{"compound": "BaGa₂H₂", "space_group": "P3̄m1", "method": "HSE", "formation energy from the elements [eV per atom]": -0.51}